DFT results

amorphous Si61Ca39 oxide / r2SCAN with HSE06's shift (remark: a learned potential made the glass) / calculated Tauc gap energy ET: 6.56 eV / RI at 633 nm: 1.612
amorphous antimony-tellurium-selenium (8 at.% Sb, 75 at.% Te and 17 at.% Se) / r2SCAN with HSE06's shift (remark: a learned potential made the glass; this method failed a lab check: Tauc gap, between like materials) / calculated Tauc gap energy ET: 0.612 eV
amorphous Al₂₂.₃Si₉.₂Ca₈.₄O₆₀.₂ / r2SCAN with HSE06's shift (remark: a learned potential made the glass) / calculated Tauc gap energy ET: 6.01 eV / RI at 633 nm: 1.634
amorphous Al₂₅Hf₇.₄Nb₄.₄O₆₃.₂ / r2SCAN with HSE06's shift (remark: a learned potential made the glass) / calculated Tauc gap energy ET: 4.53 eV / RI at 633 nm: 1.883
amorphous IWO (In:W = 82:18) / r2SCAN with HSE06's shift (remark: a learned potential made the glass) / calculated Tauc gap energy ET: 3.21 eV / RI at 633 nm: 2.127
amorphous Hf79Si21 oxide / r2SCAN with HSE06's shift (remark: a learned potential made the glass) / calculated Tauc gap energy ET: 5.76 eV / RI at 633 nm: 1.976
amorphous Pb₁₇.₄Bi₁₅.₂Ga₁₀.₉O₅₆.₅ / r2SCAN with HSE06's shift (remark: a learned potential made the glass) / calculated Tauc gap energy ET: 3.06 eV / RI at 633 nm: 2.326
amorphous arsenic-antimony-phosphorus-sulfur (50 at.% As, 9 at.% Sb, 9 at.% P and 32 at.% S) / r2SCAN with HSE06's shift (remark: a learned potential made the glass; this method failed a lab check: Tauc gap, between like materials) / calculated Tauc gap energy ET: 1.04 eV
amorphous germanium-selenium-sulfur (45 at.% Ge, 29 at.% Se and 26 at.% S) / r2SCAN with HSE06's shift (remark: a learned potential made the glass; this method failed a lab check: Tauc gap, between like materials) / calculated Tauc gap energy ET: 1.18 eV
amorphous Al₂₂.₅Ti₉.₂Y₆.₅O₆₁.₈ / r2SCAN with HSE06's shift (remark: a learned potential made the glass) / calculated Tauc gap energy ET: 4.37 eV / RI at 633 nm: 1.902
amorphous germanium-antimony-selenium (18 at.% Ge, 18 at.% Sb and 64 at.% Se) / r2SCAN with HSE06's shift (remark: a learned potential made the glass; this method failed a lab check: Tauc gap, between like materials) / calculated Tauc gap energy ET: 1.73 eV
amorphous antimony-tellurium-selenium (56 at.% Sb, 31 at.% Te and 13 at.% Se) / r2SCAN with HSE06's shift (remark: a learned potential made the glass; this method failed a lab check: Tauc gap, between like materials) / calculated Tauc gap energy ET: 0.530 eV
amorphous Zr₁₃.₇La₁₁.₃Ti₁₀.₂O₆₄.₈ / r2SCAN with HSE06's shift (remark: a learned potential made the glass) / calculated Tauc gap energy ET: 4.58 eV / RI at 633 nm: 2.166
amorphous Si₁₉.₉Ca₇.₂Zr₆.₂B₂.₉O₆₃.₈ / r2SCAN with HSE06's shift (remark: a learned potential made the glass) / calculated Tauc gap energy ET: 6.04 eV / RI at 633 nm: 1.638
amorphous Ge30S70 / r2SCAN with HSE06's shift (remark: a learned potential made the glass; this method failed a lab check: Tauc gap, between like materials) / calculated Tauc gap energy ET: 2.24 eV
amorphous Si₁₉.₃Ge₈.₃Al₆.₉O₆₅.₅ / r2SCAN with HSE06's shift (remark: a learned potential made the glass) / calculated Tauc gap energy ET: 5.51 eV / RI at 633 nm: 1.532